Simulation summary

According to GGA-PBEsol, a (112̄0) slab of Al₂PtIrMg₄ (P6̄m2) (8.6 Å thick layer) has a DOS within ~0.2 eV of EF of 0.571 states/eV per atom. According to PET-OMat-S (machine-learned potential), neutral Cr on the Ir site (site 2 of 2) in Ir₆CrTi (P6̄m2) (24-atom cell, μi = μi(pure element)) has an E_form of 0.55 eV. At the optB88-vdW level, Te replacing As (site 3 of 3) in Al₅BN₃As₃ (P3m1) (on 1 of 12 sublattice sites) (remark: doubtful: it includes the strain energy of another functional's geometry) shows a substitution energy E_sub of 1.40 eV. According to HSE, GaCu₃Mg₂ (P6₃/mmc) has a DOS within ~0.4 eV of EF of 0.227 states/eV per atom. At the PET-OMAD-S (machine-learned potential) level, the (11-20) surface of Hf4SbAsP2 (P-6m2) (3.7 Å film) shows an E_surf of 1.36 J m-2. According to PET-OMAD-S+D3(BJ) (machine-learned potential), Se replacing Te (site 4 of 4) in TiGeTe₄ (Cmc2₁) (on 1 of 24 sublattice sites) has a substitution energy E_sub of -0.32 eV. At the r²SCAN level, Br replacing Te in AlAgSTe (I2₁2₁2₁) (on 1 of 8 sublattice sites) shows a lattice parameter along the a axis of 5.974 Å, a lattice parameter b of 6.322 Å, a c-axis length of 10.88 Å, a mean distance between the dopant and its 4 nearest neighbours of 3.099 Å and a ΔV_atom/V_atom of 0.378 %. According to LDA, AlGa₂PSb₂ (Cm) has a calculated max. energy gap near EF of 0.610 eV and a calculated gap between the highest occupied and lowest unoccupied levels of 0.610 eV. According to HSE, NbTaGa₂Sr₂O₁₀ (P1̄) has a density ρ of 5.670 g/cm^3, a mean NN distance of 1.950 Å, a lattice parameter along the a axis of 5.779 Å, a lattice parameter b of 5.783 Å, a c-axis length of 7.499 Å and an average bond length from Ta to its 6 closest atoms of 1.980 Å. According to LDA, a (100) slab of CuCo₇ (Imm2) (3.7 Å thick layer) has an E_vac − EF of 4.27 eV. At the GGA-PBEsol level, ordered Hf₂Te₀.₅S₀.₅ (Amm2) shows a DOS within ~0.4 eV of EF of 0.429 states/eV per atom. At the r2SCAN+SOC level, Hg replacing Al (next to 5 Al and 6 Cu) in η2-CuAl (on 1 of 15 sublattice sites) (remark: doubtful: it includes the strain energy of another functional's geometry) shows a substitution energy E_sub of 0.76 eV. According to LDA, Sn replacing As (8-fold site) in Ag₄Sr₂SbAs₃ (C222) (on 1 of 9 sublattice sites) has a DOS within ~0.4 eV of EF of 0.264 states/eV per atom. According to r2SCAN+rVV10, TiGaF6 (R-3) has a spin polarisation near the Fermi level of 100 % and a largest local spin magnetic moment μ_spin of 0.788 Bohr magnetons. At the r²SCAN level, a neutral Au vacancy (site 3 of 3) in Au₄MgSr₂Ge₃ (P4̄m2) (simulation box of 30 atoms) shows an average outward relaxation of the first-neighbor shell around the defect of -0.154 Å and a maximum atomic displacement in the host lattice of 0.420 Å. At the HSE level, Zn₂SrK₂Se₂S₂ (Cm) shows a density ρ of 3.472 g/cm^3, a mean NN distance of 2.669 Å, a lattice parameter along the a axis of 16.10 Å, a lattice parameter b of 4.121 Å, a c-axis length of 8.190 Å and an angle β between the conventional lattice vectors a and c of 114.1 deg. According to GGA-PBEsol, a (110) film of NbPt2 (about 10 Å thick, with Ti for the outermost Nb) has a calculated bandgap energy of 0.00 eV. According to TASK, davemaoite (CaSiO₃) (Pm3̄m) has a calculated max. energy gap near EF of 6.464 eV and a calculated gap between the highest occupied and lowest unoccupied levels of 6.464 eV. According to r²SCAN, TiSi3C4 (Amm2) has a lattice parameter along the a axis of 3.132 Å, a lattice parameter b of 6.315 Å and a c-axis length of 8.919 Å. At the r²SCAN level, the (001) surface of Mg2IrZn2 (C2/c) (9.9 Å film) shows an E_surf of 1.26 J m-2. According to BEEF-vdW, a (101̄1) slab of Co₃Fe₂ (R3̄m) (8.5 Å thick layer) (remark: not the ground state) has an E_vac − EF of 4.68 eV. At the GGA-PBEsol level, a (001) slab of Sc₂Y₃ (~8 Å thick ({11-21} of the parent hexagonal lattice)) shows an E_vac − EF of 3.18 eV. According to PBEsol+SOC, Fe replacing In in wolframite-type VInO₄ (P2/c) (on 1 of 4 sublattice sites) has a net magnetic moment of the simulation cell (spin only) of 4.996 Bohr magnetons, a largest local spin magnetic moment μ_spin of 3.862 Bohr magnetons and a maximum absolute m_orb over all atomic sites of 0.022 Bohr magnetons. According to r²SCAN, a (112̄0) slab of In₂AuNiPd (P3m1) (8.8 Å thick layer) has an E_vac − EF of 4.49 eV.